First-principles data

## KBa2Fe3O6 (Fmmm)
PBE+U results
net magnetization: 0.0 Bohr magnetons per atom

## LaAs2FeO6 (R3m)
PBEsol results
remark: doubtful
conduction-band effective mass: 3.18 m₀